Calculated properties

Q: What does r2SCAN+rVV10 give for the (1-11) surface of triclinic Al$_{16}$Zn$_{8}$Li$_{16}$Se$_{39}$ in P1 (remark: may be polar)?
A: The surface energy is 0.71 J m⁻².

Q: What does DFT (r2SCAN) give for the (212) surface of tetragonal Zn$_{3}$Ir$_{2}$Nb$_{2}$Mg in I-42d (remark: may be polar)?
A: The surface energy is 2.09 J m⁻².

Q: What does DFT (r2SCAN) give for the (100) surface of cubic WScBaRbO$_{6}$ in F-43m?
A: The surface energy is 1.06 J m⁻².

Q: What does DFT (r2SCAN) give for the (100) surface of CaLa2PdO6 in P21/c?
A: The surface energy is 1.29 J m⁻².

Task: estimate the DFT (r2SCAN) result for the (131) surface of monoclinic ZnCd$_{5}$O$_{6}$ in C2/m.
Answer: surface energy 0.73 J m⁻²

Q: What does DFT (PBEsol) give for the (010) surface of orthorhombic Ti$_{5}$B$_{6}$ in Cmmm?
A: The surface energy is 2.28 J m⁻².

Task: estimate the DFT (r2SCAN) result for the (010) surface of Na2AgAuO2 in Fmmm.
Answer: surface energy 0.40 J m⁻²

Q: What does r2SCAN+rVV10 give for the (110) surface of tetragonal ReW$_{3}$BaN$_{5}$ in P4mm?
A: The surface energy is 1.75 J m⁻².